compound	space group	system	method	remark	result	measured
InBAs₂	#160	(112̄0) facet, film 3.8 angstroms in thickness	DFT (LDA)	-	CBM depth below vacuum 4.24 eV	-
Mg₄Sn₂SiGeN₈	#1	-	DFT-PBE	-	hole effective mass m_h* harmonically averaged over directions 0.749 mₑ	-
Hf₂Zr₃N₅	#12	-	MACE-MPA-0 (machine-learned potential)	-	lowest zone-center optical phonon frequency (negative if imaginary) 91.66 cm^-1	-
VMoN₂	#164	(101̄0) facet, film 9.6 angstroms in thickness	DFT (LDA)	-	vacuum work function 4.56 eV	-
rock-salt ThN	#225	sulfur dopant on a nitrogen site, site fraction 1/16	DFT-r2SCAN	-	DOS near E_F (about ±0.4 eV) 0.433 states/eV per atom	-
Zn₄S₂SeTe	#8	-	HSE06@PBE	-	calculated energy band gap 1.79 eV	-
WMo₃	#123	(110) facet, film 4.5 angstroms in thickness	DFT-PBE	-	DOS near E_F (about ±0.2 eV) 0.948 states/eV per atom	-
TaW	#65	(100) facet, film 6.5 angstroms in thickness	DFT-PBE	-	DOS near E_F (about ±0.2 eV) 1.534 states/eV per atom	-
cubic Cs₂AgInCl₆	-	-	HSE06@PBE	-	calculated largest spacing between adjacent energy levels near the Fermi level 2.260 eV; calculated energy gap between occupied and unoccupied states 2.260 eV	-
WSTe	#186	free-standing 2D crystal, layer count 2	PBE+D3(BJ)	doubtful	CBM depth below vacuum 3.01 eV	-
wurtzite GaAs	-	(112̄0) facet, film 10.0 angstroms in thickness	PW91	-	valence band maximum below the vacuum level 5.15 eV	GaAs (F-43m): ionisation energy 5.56 eV
Zn4HfSnO8	F-43m	-	DFT-PBE	-	atomic volume 12.0 Å3/atom	-
Ba₂CuHgS₄	#123	gallium dopant on a mercury site, site fraction 1/4	PET-OMAD-S (machine-learned potential)	-	substitution energy E_sub 0.40 eV	-
MoSSe	P-6m2	neutral Se vacancy, 24-atom cell	r²SCAN+D3(BJ)	-	average outward displacement of the defect's nearest neighbors -0.050 Å; maximum change in position of a host atom 0.062 Å	-
TiIrO₄	#14	(010) facet, film 7.3 angstroms in thickness	DFT-PBE	-	DOS near E_F (about ±0.2 eV) 0.449 states/eV per atom	-
KMgBi	-	slab model of the (100) surface, with a thickness of about 7 Å, orientation given in the ordered crystal's own axes	DFT-PBEsol	-	valence band maximum below the vacuum level 3.65 eV	-
NbSe₄	#124	-	DFT-PBE	-	atomic volume 23.2 Å3/atom	-
ZrScAgHg5	Amm2	-	DFT-r2SCAN	-	density 12.44 g/cm³; mean distance to the closest neighbouring atom 2.979 Å; lattice parameter a 4.778 Å; lattice constant b 6.493 Å; unit-cell parameter c 10.73 Å; average distance d_avg from Hg to the 12 nearest atoms 3.097 Å	-
MgCdZnO₃	#156	(112̄0) facet, film 6.6 angstroms in thickness	DFT-PBEsol	-	valence band maximum below the vacuum level 5.72 eV	-
ZrNb₃C₄	#166	phosphorus dopant on a carbon site (next to 3 Nb and 3 Zr), dopant: P, 25%	rev-vdW-DF2	-	DOS near E_F (about ±0.4 eV) 0.416 states/eV per atom	-
Bi₂Sb₂SeTe₅	-	iodine dopant on a tellurium site (next to 1 Bi and 2 Sb) in a sheet, dopant: I, 20%	r²SCAN+D4	-	calculated largest spacing between adjacent energy levels near the Fermi level 0.759 eV; calculated energy gap between occupied and unoccupied states 0.000 eV	-
KAuS	Cmcm	N substituting for S, 1 in 8	DFT-r2SCAN	-	net spin magnetic moment per cell 1 Bohr magnetons; maximum site-projected spin moment 0.566 Bohr magnetons	-
epsilon-GaTe	-	free-standing 2D crystal, layer count 1	HSE06@PBE	-	CBM depth below vacuum 3.57 eV	-
Zn₂ScInAl₂O₈	#12	-	MACE-MPA-0+D3(BJ) (machine-learned potential)	-	bulk modulus B 173 GPa	-
FePtNi₂	#47	-	EAM (force field)	without LO-TO splitting	maximum zone-center phonon frequency (no LO-TO splitting) 295 cm^-1	-
Ga₄AlP₂As₃	#160	(112̄0) facet, film 7.8 angstroms in thickness	DFT (LDA)	-	valence band maximum below the vacuum level 5.34 eV	-
Co4GeSi3	R3	Ni substituting for Co (next to 6 Co, 1 Ge and 6 Si), 1 in 16	SCAN	doubtful: it includes the strain energy of another functional's geometry	substitution energy E_sub -0.08 eV	-
Sc₃In₄GaBAl₃N₁₂	#143	neutral lithium in an interstitial position, 24-atom host supercell, chemical potentials taken from the elemental phases	DFT-PBEsol	-	formation enthalpy 0.93 eV	-
SiGeS2Se2	P1	-	PBE0@PBE	-	calculated energy band gap 3.01 eV	-
TaAs	#109	(100) facet, film 3.5 angstroms in thickness	DFT-HSE06	doubtful: the step to a band edge, which was taken from another method's bands, may not hold here	CBM depth below vacuum 4.64 eV	-
rock-salt InN	#225	-	DFT-PBE	-	speed of sound (longitudinal, polycrystalline) 5.899 km/s; polycrystalline transverse sound velocity 3.400 km/s; Debye temperature Θ_D from the average sound velocity 477.6 K	InN (P63mc): Debye temperature 674 K (300 K)
GeSi₅N₈	#166	neutral nitrogen vacancy (next to 4 Si), 28-site supercell	DFT-PBEsol	-	average outward displacement of the defect's nearest neighbors 0.030 Å; maximum change in position of a host atom 0.048 Å	-